Relaxed structures from a DFT study of interstitial C near the interface of SiO2 on 4H-SiC(1-100)

They can include metastable forms and reference structures, such as a clean host or a free molecule. Learned potentials proposed many of the starting structures, and made any amorphous part.

A periodic cell (C81H4O69Si112, charge +1, net moment 1 μB), relaxed in r2SCAN:
266
Lattice="12.3112 0 0 0 10.0772 0 -0.1149 0.7693 25.09" pbc="T T T"
C 4.601 7.206 0.147
Si 7.622 5.177 0.179
Si 4.528 5.293 0.167
C 7.757 7.082 0.191
C 1.488 7.196 0.235
H 3.03 10.043 0.163
Si 10.748 5.157 0.341
Si 1.478 5.305 0.302
C 10.739 7.049 0.366
C 6.073 4.591 1.045
Si 6.16 7.787 1.041
Si 6.092 2.706 1.126
Si 12.291 2.665 1.146
Si 3.025 2.796 1.115
C 9.151 4.554 1.119
Si 3.052 7.778 1.122
C 6.163 9.67 1.147
Si 9.18 2.71 1.212
C 12.298 4.55 1.164
C 3.032 4.69 1.175
Si 9.208 7.773 1.185
Si 12.277 7.774 1.174
C 3.038 9.646 1.187
C 9.187 9.667 1.164
C 12.228 9.653 1.181
Si 1.492 0.21 2.027
Si 4.588 0.219 2.008
C 1.523 2.102 2.02
C 4.548 2.116 1.996
Si 7.66 0.205 2.075
Si 10.715 0.201 2.08
C 7.629 2.101 2.057
C 10.737 2.095 2.06
C 6.142 7.132 2.843
Si 6.104 5.232 2.864
Si 9.174 5.227 2.903
Si 12.276 5.216 2.936
Si 3.039 5.266 2.936
C 9.198 7.123 2.937
C 12.277 7.117 2.935
C 3.046 7.154 2.911
Si 1.504 2.722 3.802
Si 4.564 2.725 3.785
Si 7.644 2.721 3.815
Si 10.732 2.719 3.82
C 1.503 4.611 3.831
C 4.578 4.616 3.796
C 7.637 4.609 3.792
C 10.719 4.606 3.806
Si 10.736 7.747 3.822
Si 1.504 7.763 3.81
Si 4.596 7.768 3.769
Si 7.656 7.751 3.798
C 7.661 9.639 3.835
C 10.723 9.636 3.841
C 1.49 9.651 3.809
C 4.588 9.656 3.792
Si 3.038 0.2 4.679
Si 6.117 0.203 4.69
Si 9.193 0.197 4.723
Si 12.266 0.2 4.702
C 3.035 2.096 4.687
C 6.104 2.096 4.681
C 9.191 2.095 4.709
C 12.271 2.097 4.699
Si 1.492 5.242 5.601
Si 4.577 5.243 5.569
Si 7.647 5.241 5.572
Si 10.722 5.24 5.582
C 1.497 7.136 5.597
C 4.586 7.14 5.562
C 7.655 7.133 5.579
C 10.729 7.13 5.598
Si 6.112 2.721 6.444
Si 3.029 2.722 6.454
Si 9.195 2.721 6.48
Si 12.26 2.723 6.468
C 3.039 4.612 6.483
C 6.108 4.608 6.455
C 9.191 4.61 6.475
C 12.253 4.612 6.486
Si 3.045 7.758 6.463
Si 6.121 7.76 6.457
Si 9.192 7.758 6.479
Si 12.262 7.757 6.482
C 3.032 9.647 6.463
C 6.121 9.647 6.466
C 9.197 9.647 6.503
C 12.258 9.645 6.479
C 1.48 2.095 7.344
C 4.574 2.094 7.315
C 7.649 2.096 7.347
Si 1.481 10.279 7.339
Si 4.58 10.276 7.326
C 10.737 2.103 7.392
Si 7.652 10.28 7.364
Si 10.736 10.282 7.386
Si 6.108 5.241 8.219
C 6.129 7.133 8.234
Si 3.037 5.238 8.264
Si 9.191 5.243 8.252
Si 12.241 5.241 8.264
C 3.044 7.133 8.258
C 9.191 7.138 8.264
C 12.25 7.133 8.273
Si 1.468 2.717 9.107
Si 4.579 2.724 9.062
Si 7.647 2.724 9.11
C 1.47 4.604 9.136
C 7.638 4.612 9.093
Si 4.606 7.746 9.122
Si 1.488 7.755 9.125
Si 7.654 7.764 9.145
C 1.468 9.643 9.117
C 4.583 9.632 9.095
Si 10.733 2.729 9.177
C 4.592 4.61 9.156
C 10.71 4.62 9.206
Si 10.712 7.761 9.173
C 7.654 9.649 9.152
C 10.738 9.651 9.184
C 3.032 2.069 9.899
Si 3.031 10.252 9.92
C 6.091 2.085 9.952
C 9.177 2.097 10.018
Si 6.098 10.281 9.993
Si 9.192 10.293 10.044
C -0.026 2.109 10.109
Si -0.035 10.287 10.069
Si 7.629 5.255 10.837
Si 1.46 5.247 10.897
C 1.488 7.136 10.909
C 4.647 7.124 10.918
C 7.657 7.155 10.938
Si 4.633 5.231 10.963
Si 10.698 5.269 11.01
C 10.692 7.165 10.989
Si 3.023 2.727 11.595
Si 6.059 2.701 11.695
C 3.012 4.609 11.733
Si 3.082 7.697 11.724
C 3.032 9.581 11.663
Si 9.187 2.707 11.786
C 9.1 4.582 11.774
Si -0.051 7.755 11.806
Si 6.148 7.806 11.841
C 6.083 9.686 11.797
C 9.191 9.712 11.838
Si -0.033 2.769 11.921
C 6.189 4.57 11.852
C 12.252 4.657 11.919
Si 9.156 7.832 11.868
C -0.028 9.623 11.932
C 4.502 2.121 12.572
C 7.584 2.133 12.63
Si 1.595 10.246 12.576
Si 4.491 10.316 12.564
C 1.609 2.057 12.67
C 10.716 2.112 12.706
Si 7.615 10.346 12.685
Si 10.722 10.325 12.787
O 8.677 4.962 13.149
O 3.226 6.964 13.211
O 12.224 7.099 13.309
Si 2.969 5.359 13.436
Si 7.132 4.467 13.52
O 6.371 7.5 13.473
O 8.97 7.583 13.505
Si 0.065 5.498 13.608
H 10.647 2.499 13.732
O 7.279 2.852 13.88
O 2.124 2.5 13.972
Si 3.77 2.801 14.125
O 1.55 5.248 14.188
O 2.333 9.643 14.213
O 7.57 9.728 14.199
C 3.787 9.768 14.188
O 3.988 4.429 14.312
Si 7.654 8.095 14.34
O 10.755 9.909 14.373
O 11.379 5.067 14.801
O 6.609 5.128 14.864
H 4.226 9.595 15.155
O 4.226 2.113 15.493
O 0.303 8.63 15.691
Si 1.866 8.922 15.743
O 2.813 7.624 15.86
O 7.688 7.812 15.931
Si 11.193 9.45 15.858
Si 11.381 4.652 16.367
Si 6.17 5.12 16.416
O 11.07 3.063 16.454
O 5.133 6.363 16.574
O 10.029 8.633 16.592
O 11.586 0.581 16.831
O 2.31 10.044 16.81
Si 4.246 2.826 16.949
O 5.558 3.74 16.999
Si 4.025 7.44 16.962
O 3.02 3.858 17.14
O 0.514 4.907 17.096
O 10.209 5.438 17.128
O 7.526 5.221 17.225
Si 8.56 8.335 17.238
O 4.632 8.967 17.178
Si 11.75 2.018 17.489
O 0.995 2.404 17.705
Si 1.575 3.917 17.846
Si 3.616 10.114 17.811
O 4.21 1.534 17.94
O 7.828 9.627 17.945
Si 8.867 5.512 18.029
O 3.253 7.051 18.323
O 8.719 7.125 18.338
O 11.085 2.139 18.943
O 8.938 4.354 19.172
O 3.18 9.569 19.263
O 1.804 4.336 19.381
Si 8.056 10.197 19.491
O 9.631 9.788 19.601
Si 3.343 7.988 19.652
O 7.92 1.778 19.771
O 4.845 7.774 20.174
Si 8.588 3.234 20.331
O 11.71 8.139 20.34
O 7.043 9.309 20.455
Si 11.31 2.142 20.553
O 2.097 7.579 20.553
Si 10.694 9.361 20.741
Si 1.212 4.333 20.888
O 0.227 3.061 21.038
O 11.569 10.697 21.049
O 9.928 2.763 21.113
O 0.377 5.719 21.078
Si 0.599 7.324 21.106
Si 6.146 8.072 21.087
O 6.958 6.675 21.241
O 7.805 4.17 21.438
O 2.457 4.153 21.937
O 9.676 8.971 21.924
Si 7.82 5.639 22.165
O 9.257 6.423 22.352
O 5.512 8.361 22.539
O 0.585 7.903 22.598
Si 9.377 7.896 23.062
O 2.931 8.959 23.097
Si 2.751 4.519 23.487
Si 1.401 8.803 23.645
Si 4.469 8.941 23.608
O 4.099 5.432 23.746
O 7.315 5.467 23.708
O 0.77 10.319 23.679
O 4.948 10.511 23.73
O 7.636 0.91 23.843
O 10.488 0.884 23.873
O 1.462 5.433 23.893
O 7.995 8.247 23.887
H 10.694 5.507 24.022
O 10.647 8.148 24.042
Si 6.161 1.132 24.541
Si 11.977 1.051 24.552
Si 9.062 1.218 24.584
O 2.859 3.271 24.56
O 5.952 2.742 24.736
O -0.099 2.671 24.755
O 9.071 2.841 24.8

A periodic cell (C81H4O69Si112, charge +1, net moment 1 μB), relaxed in r2SCAN:
266
Lattice="12.3112 0 0 0 10.0772 0 -0.1149 0.7693 25.09" pbc="T T T"
Si 7.639 5.17 0.186
Si 4.544 5.278 0.164
C 7.775 7.075 0.206
C 1.506 7.184 0.234
C 4.621 7.192 0.153
H 3.053 10.032 0.173
Si 10.767 5.147 0.343
Si 1.496 5.294 0.306
C 10.758 7.039 0.368
Si 6.114 2.694 1.133
Si 3.045 2.785 1.114
C 9.171 4.545 1.126
C 6.091 4.579 1.052
Si 3.073 7.764 1.123
Si 6.178 7.775 1.05
Si 0.003 2.654 1.153
Si 9.204 2.701 1.222
C 0.007 4.54 1.171
C 3.052 4.678 1.179
Si 9.231 7.763 1.195
Si 12.299 7.763 1.176
C 3.062 9.632 1.197
C 12.254 9.642 1.19
C 6.184 9.658 1.159
C 9.212 9.658 1.179
Si 1.518 0.198 2.037
Si 4.611 0.207 2.018
C 1.547 2.09 2.029
C 4.569 2.104 2.003
Si 7.683 0.193 2.085
Si 10.745 0.19 2.091
C 7.652 2.09 2.066
C 10.763 2.084 2.07
Si -0.009 5.204 2.941
Si 6.128 5.22 2.87
Si 9.2 5.216 2.91
Si 3.064 5.253 2.94
C -0.006 7.105 2.94
C 3.072 7.141 2.917
C 6.166 7.12 2.854
C 9.227 7.112 2.949
Si 1.533 2.709 3.811
Si 4.589 2.713 3.792
Si 7.671 2.71 3.822
Si 10.764 2.707 3.828
C 1.531 4.599 3.839
C 4.603 4.603 3.805
C 7.663 4.598 3.8
C 10.748 4.594 3.814
Si 1.533 7.749 3.818
Si 7.682 7.74 3.806
Si 10.769 7.736 3.83
Si 4.621 7.755 3.778
C 1.522 9.637 3.824
C 4.613 9.644 3.806
C 7.687 9.628 3.847
C 10.762 9.624 3.855
Si -0.005 0.187 4.724
Si 3.067 0.187 4.698
Si 6.142 0.191 4.704
Si 9.227 0.186 4.724
C -0.008 2.084 4.712
C 3.063 2.083 4.702
C 6.131 2.084 4.69
C 9.222 2.083 4.713
Si 1.524 5.228 5.609
Si 4.606 5.23 5.577
Si 7.677 5.23 5.579
Si 10.757 5.228 5.588
C 1.53 7.122 5.609
C 4.615 7.127 5.573
C 7.685 7.123 5.591
C 10.767 7.119 5.609
Si -0.014 2.707 6.481
Si 3.061 2.707 6.468
Si 6.144 2.709 6.452
Si 9.233 2.711 6.48
C -0.023 4.597 6.497
C 3.07 4.597 6.497
C 6.137 4.596 6.466
C 9.224 4.6 6.479
Si -0.012 7.743 6.499
Si 3.076 7.741 6.478
Si 6.15 7.749 6.469
Si 9.228 7.747 6.482
C 0 9.631 6.514
C 3.068 9.63 6.491
C 6.148 9.637 6.487
C 9.24 9.635 6.496
C 4.607 2.081 7.33
C 7.688 2.087 7.346
C 1.519 2.075 7.368
C 10.771 2.091 7.398
Si 1.538 10.261 7.395
Si 4.605 10.264 7.358
Si 7.701 10.271 7.35
Si 10.774 10.269 7.392
Si 6.14 5.23 8.229
C 6.157 7.123 8.249
Si -0.033 5.224 8.275
Si 3.067 5.222 8.278
Si 9.229 5.235 8.253
C -0.022 7.12 8.29
C 3.076 7.118 8.275
C 9.229 7.127 8.268
Si 1.503 2.688 9.129
Si 4.615 2.713 9.072
Si 7.699 2.724 9.102
C 1.504 4.576 9.15
C 7.677 4.608 9.095
Si 4.634 7.73 9.143
Si 7.694 7.756 9.142
C 7.719 9.642 9.122
Si 10.774 2.718 9.182
C 4.622 4.599 9.173
C 10.745 4.608 9.211
Si 1.526 7.732 9.155
Si 10.746 7.75 9.185
C 1.543 9.622 9.218
C 4.623 9.619 9.153
C 10.782 9.639 9.176
C 3.081 2.036 9.928
C 6.142 2.091 9.941
Si 6.186 10.29 9.944
C 9.219 2.088 10.024
Si 9.246 10.282 10.037
C 0.004 2.094 10.12
Si 3.108 10.232 10.061
Si -0.011 10.269 10.099
Si 7.672 5.26 10.835
Si 1.473 5.208 10.914
C 1.496 7.091 10.921
C 4.658 7.121 10.941
C 7.685 7.153 10.937
Si 4.657 5.22 10.982
Si 10.729 5.258 11.015
C 10.711 7.149 11.005
Si 3.042 2.701 11.606
Si 6.139 2.751 11.665
C 3.033 4.567 11.744
C 6.24 9.698 11.704
Si 9.241 2.703 11.792
C 9.134 4.576 11.778
Si 3.068 7.588 11.77
Si -0.036 7.749 11.822
Si 6.174 7.808 11.83
C 9.246 9.698 11.831
Si -0.006 2.751 11.935
C -0.046 4.639 11.937
C 6.235 4.593 11.852
Si 9.175 7.821 11.886
C -0.047 9.615 11.888
C 3.011 9.452 11.995
Si 4.883 0.416 12.566
C 7.63 2.143 12.622
C 4.584 2.178 12.565
C 1.638 2.028 12.656
C 10.749 2.084 12.733
Si 7.722 10.356 12.662
Si 1.457 10.22 12.77
Si 10.754 10.286 12.809
O 8.716 4.966 13.15
O 3.224 6.838 13.23
O -0.037 7.093 13.326
C 3.782 9.459 13.345
Si 7.174 4.474 13.53
Si 2.953 5.257 13.466
O 6.349 7.538 13.462
O 8.939 7.587 13.52
Si 0.065 5.49 13.634
H 10.677 2.484 13.755
O 7.322 2.854 13.874
O 2.167 2.483 13.951
Si 3.797 2.755 14.144
H 3.626 8.696 14.08
O 1.534 5.16 14.218
O 7.579 9.755 14.173
O 4.01 4.376 14.335
Si 7.624 8.12 14.349
O 1.441 9.766 14.321
O 10.771 9.792 14.368
O 11.341 5.11 14.806
O 6.63 5.141 14.858
O 4.248 2.042 15.489
O 2.697 7.772 15.739
Si 1.622 9.008 15.75
O 7.572 7.849 15.938
Si 11.105 9.412 15.919
O 0.124 8.479 16.067
Si 11.284 4.709 16.379
Si 6.06 5.19 16.375
O 5.003 6.428 16.396
O 10.96 3.124 16.456
O 9.857 8.708 16.613
O 11.459 0.646 16.768
Si 3.922 7.542 16.816
O 2.196 10.101 16.807
Si 4.169 2.838 16.916
O 2.901 3.836 17.029
O 5.438 3.811 16.95
O 4.557 9.047 17.047
O 0.409 4.947 17.133
O 10.069 5.488 17.089
O 7.361 5.307 17.274
Si 8.421 8.373 17.267
Si 11.642 2.055 17.464
O 0.883 2.436 17.699
Si 3.54 10.156 17.737
Si 1.496 3.932 17.817
O 4.123 1.581 17.937
Si 8.745 5.552 18.026
O 7.702 9.661 17.982
O 3.22 7.114 18.21
O 8.608 7.161 18.36
O 10.984 2.149 18.925
O 8.848 4.373 19.15
O 3.192 9.59 19.211
O 1.811 4.339 19.346
Si 7.992 10.215 19.519
Si 3.33 8.007 19.569
O 9.566 9.784 19.606
O 7.874 1.794 19.8
O 4.819 7.754 20.13
Si 8.544 3.257 20.328
O 11.686 8.162 20.343
Si 11.266 2.17 20.525
O 2.081 7.6 20.478
O 6.996 9.322 20.491
Si 10.657 9.378 20.731
Si 1.207 4.341 20.852
O 11.519 0.648 21.027
O 0.202 3.08 20.981
O 0.383 5.734 21.044
O 9.9 2.813 21.103
Si 0.599 7.343 21.069
Si 6.105 8.058 21.066
O 6.94 6.674 21.23
O 7.772 4.181 21.449
O 2.437 4.149 21.926
O 9.666 8.986 21.939
Si 7.801 5.652 22.164
O 9.243 6.431 22.35
O 5.481 8.32 22.525
O 0.614 7.895 22.575
Si 9.376 7.899 23.065
O 2.941 8.962 23.109
Si 2.751 4.508 23.475
Si 1.411 8.79 23.638
Si 4.478 8.926 23.611
O 4.103 5.418 23.745
O 7.312 5.477 23.715
O 0.78 10.306 23.679
O 4.979 10.489 23.734
O 7.66 0.901 23.858
O 10.508 0.874 23.886
O 1.468 5.423 23.897
O 8 8.248 23.903
H 10.71 5.496 24.024
O 10.655 8.135 24.041
Si 6.184 1.117 24.549
Si 11.998 1.041 24.559
Si 9.085 1.21 24.596
O 2.869 3.263 24.558
O 5.971 2.727 24.745
O -0.076 2.66 24.764
O 9.095 2.832 24.812

A periodic cell (C81H4O69Si112, charge +1, net moment 1 μB), relaxed in r2SCAN:
266
Lattice="12.3112 0 0 0 10.0772 0 -0.1149 0.7693 25.09" pbc="T T T"
C 4.624 7.194 0.149
Si 7.64 5.172 0.188
Si 4.546 5.28 0.165
C 7.777 7.077 0.208
C 1.508 7.188 0.234
H 3.056 10.035 0.171
Si 10.77 5.15 0.345
Si 1.498 5.298 0.309
C 10.759 7.042 0.367
Si 6.116 2.697 1.133
Si 3.046 2.789 1.117
C 9.174 4.548 1.129
C 6.092 4.581 1.054
Si 3.075 7.768 1.122
Si 6.18 7.777 1.052
Si 0.005 2.658 1.156
Si 9.206 2.704 1.223
C 0.009 4.544 1.175
C 3.054 4.682 1.182
Si 9.234 7.766 1.197
Si 12.301 7.767 1.177
C 3.064 9.636 1.196
C 12.256 9.646 1.189
C 6.186 9.66 1.158
C 9.214 9.661 1.178
Si 1.52 0.202 2.036
Si 4.613 0.21 2.017
C 1.549 2.094 2.032
C 4.57 2.108 2.004
Si 7.685 0.196 2.083
Si 10.747 0.193 2.09
C 7.654 2.092 2.066
C 10.765 2.088 2.073
Si -0.005 5.209 2.946
Si 6.131 5.223 2.872
Si 9.205 5.22 2.913
Si 3.067 5.258 2.943
C -0.001 7.11 2.942
C 3.076 7.146 2.918
C 6.17 7.123 2.857
C 9.233 7.116 2.953
Si 1.535 2.715 3.813
Si 4.592 2.717 3.794
Si 7.674 2.714 3.823
Si 10.765 2.712 3.831
C 1.534 4.604 3.845
C 4.606 4.607 3.808
C 7.667 4.601 3.802
C 10.752 4.6 3.82
Si 7.688 7.743 3.809
Si 10.776 7.74 3.837
Si 1.537 7.755 3.822
Si 4.625 7.759 3.78
C 1.523 9.643 3.822
C 4.616 9.648 3.805
C 7.691 9.631 3.845
C 10.762 9.629 3.851
Si -0.007 0.193 4.719
Si 3.069 0.192 4.695
Si 6.145 0.194 4.7
Si 9.229 0.19 4.722
C -0.007 2.091 4.716
C 3.065 2.088 4.703
C 6.134 2.087 4.69
C 9.224 2.087 4.716
Si 1.529 5.235 5.617
Si 4.611 5.234 5.581
Si 7.684 5.233 5.581
Si 10.764 5.234 5.597
C 1.538 7.129 5.616
C 4.621 7.131 5.578
C 7.695 7.126 5.594
C 10.781 7.124 5.62
Si -0.013 2.719 6.485
Si 3.064 2.713 6.47
Si 6.148 2.711 6.452
Si 9.234 2.715 6.485
C -0.017 4.608 6.511
C 3.076 4.604 6.503
C 6.144 4.599 6.467
C 9.23 4.604 6.484
Si 3.083 7.749 6.486
Si 0.004 7.751 6.518
Si 6.159 7.751 6.471
Si 9.239 7.751 6.487
C -0.006 9.639 6.503
C 3.066 9.638 6.486
C 6.153 9.638 6.481
C 9.243 9.639 6.493
C 4.612 2.08 7.327
C 7.688 2.087 7.35
Si 4.609 10.263 7.347
Si 7.704 10.27 7.346
C 1.517 2.091 7.37
C 10.773 2.098 7.402
Si 1.525 10.271 7.375
Si 10.774 10.276 7.39
Si 6.15 5.231 8.23
Si -0.022 5.241 8.293
Si 3.079 5.231 8.286
Si 9.238 5.237 8.259
C 0.011 7.133 8.329
C 3.092 7.125 8.286
C 6.172 7.125 8.252
C 9.251 7.129 8.273
Si 1.504 2.721 9.131
Si 4.62 2.716 9.066
Si 7.695 2.719 9.11
C 7.684 4.603 9.098
Si 7.714 7.75 9.142
C 4.618 9.617 9.14
C 7.723 9.636 9.114
Si 10.773 2.727 9.186
C 1.516 4.611 9.174
C 4.635 4.594 9.169
C 10.752 4.618 9.221
Si 4.646 7.726 9.152
Si 1.573 7.751 9.207
Si 10.768 7.76 9.198
C 1.517 9.638 9.173
C 10.779 9.649 9.175
C 3.077 2.064 9.903
Si 6.185 10.279 9.929
C 6.136 2.078 9.952
C 9.218 2.09 10.026
Si 3.07 10.271 9.975
Si 9.241 10.284 10.035
C 0.007 2.116 10.128
Si -0.018 10.286 10.089
Si 7.682 5.234 10.843
C 4.732 7.071 10.932
C 7.734 7.128 10.932
Si 1.521 5.233 10.952
Si 4.688 5.176 10.983
Si 10.739 5.277 11.025
C 1.632 7.154 11.037
C 10.762 7.164 11.021
Si 3.048 2.661 11.61
Si 6.123 2.685 11.7
C 6.248 9.661 11.674
Si 9.233 2.701 11.795
C 3.069 4.517 11.757
C 9.146 4.573 11.788
Si 6.232 7.775 11.815
C 9.233 9.696 11.828
C 2.881 9.842 11.806
Si -0.027 2.802 11.935
C 6.239 4.54 11.864
C -0.034 4.682 11.943
Si 0.021 7.769 11.861
Si 9.211 7.819 11.89
C 12.233 9.636 11.89
Si 3.291 7.46 11.979
Si 4.781 10.31 12.457
C 4.566 2.035 12.607
C 7.635 2.119 12.636
C 1.595 2.116 12.671
C 10.743 2.101 12.732
Si 7.702 10.338 12.661
Si 1.369 10.341 12.751
Si 10.726 10.301 12.803
C 3.618 9.057 12.865
O 8.711 4.953 13.158
O 3.476 6.615 13.366
O 0.008 7.112 13.366
O 6.396 7.505 13.444
Si 7.172 4.45 13.54
Si 3.002 5.097 13.519
O 8.982 7.581 13.524
Si 0.092 5.503 13.652
H 10.659 2.495 13.755
H 3.163 8.972 13.832
O 7.326 2.831 13.888
O 2.145 2.488 13.973
Si 3.798 2.617 14.178
O 1.556 5.124 14.225
O 7.576 9.729 14.169
Si 7.651 8.097 14.344
O 1.471 9.86 14.299
O 4.05 4.218 14.385
O 10.752 9.822 14.367
O 11.355 5.123 14.813
O 6.638 5.13 14.866
O 4.19 1.915 15.546
O 2.697 7.836 15.686
Si 1.621 9.067 15.728
O 7.582 7.823 15.931
Si 11.089 9.424 15.912
O 0.129 8.52 16.022
O 10.954 3.117 16.442
Si 11.268 4.705 16.38
Si 6.029 5.177 16.367
O 4.969 6.417 16.37
O 9.861 8.684 16.604
O 11.427 0.642 16.789
Si 3.905 7.558 16.774
O 2.187 10.128 16.819
Si 4.145 2.804 16.931
O 5.414 3.778 16.907
O 2.882 3.81 17.035
O 4.548 9.055 17.045
O 0.387 4.94 17.148
O 10.028 5.461 17.07
O 7.305 5.306 17.305
Si 8.424 8.356 17.261
Si 11.618 2.057 17.471
O 0.86 2.429 17.714
Si 1.479 3.923 17.827
Si 3.532 10.156 17.753
O 4.113 1.579 17.992
Si 8.712 5.536 18.023
O 7.705 9.649 17.968
O 3.19 7.122 18.164
O 8.604 7.147 18.357
O 10.955 2.164 18.928
O 8.827 4.358 19.147
O 3.178 9.57 19.217
O 1.8 4.336 19.354
Si 3.316 7.981 19.544
Si 7.983 10.201 19.509
O 9.557 9.771 19.602
O 7.864 1.78 19.799
O 4.808 7.718 20.102
Si 8.529 3.245 20.33
O 11.68 8.155 20.343
Si 11.249 2.169 20.527
O 2.074 7.565 20.459
O 6.98 9.304 20.47
Si 10.65 9.371 20.727
Si 1.194 4.336 20.86
O 11.51 0.644 21.015
O 0.189 3.075 20.985
Si 6.087 8.04 21.045
O 9.883 2.804 21.111
O 0.366 5.726 21.056
Si 0.594 7.333 21.067
O 6.929 6.662 21.227
O 7.762 4.174 21.452
O 2.427 4.144 21.931
O 9.661 8.985 21.938
Si 7.794 5.647 22.164
O 9.234 6.43 22.349
O 5.461 8.315 22.502
O 0.62 7.898 22.569
Si 9.37 7.898 23.064
O 2.941 8.969 23.11
Si 2.748 4.508 23.478
Si 1.411 8.793 23.636
Si 4.479 8.925 23.604
O 4.102 5.418 23.746
O 7.31 5.477 23.717
O 0.778 10.309 23.677
O 4.989 10.485 23.728
O 7.664 0.906 23.856
O 10.511 0.878 23.885
O 1.468 5.425 23.901
O 7.995 8.25 23.905
H 10.713 5.498 24.027
O 10.651 8.135 24.04
Si 6.187 1.118 24.548
Si 12 1.045 24.558
Si 9.087 1.214 24.595
O 2.868 3.264 24.561
O 5.971 2.728 24.746
O -0.074 2.664 24.766
O 9.098 2.836 24.813
